{"compound": "amorphous InGaZnO4 of low density (5.24 g/cm³)", "system": "Ga atom (bonded to 4 O at 1.84 to 1.86 Å), defect-free, quenched sample 6", "method": "HSE06 on r2SCAN geometries", "remark": "such values missed their lab check; a learned potential made the glass", "NQCC C_Q for Ga-71 [MHz]": 11.0}